Simulation summary

crystal; space group; method; result
triclinic Al2AsBeInSe4; #1; r2SCAN+rVV10; total magnetic moment per atom 0.00 μ_B/atom
GdHg7Zn8PSe8S7; Cm; hybrid DFT (HSE06); calculated min. direct gap 1.42 eV
orthorhombic V3Ni9Cu2 intermetallic; #65; DFT (r2SCAN); "volumetric mass density 8.74 g/cm^3; cohesive energy E_c 4.68 eV per atom; density of states at the Fermi level 0.768 per eV per atom"
orthorhombic Be4PoSe3; #31; r2SCAN+rVV10; total magnetic moment per atom 0.00 μ_B/atom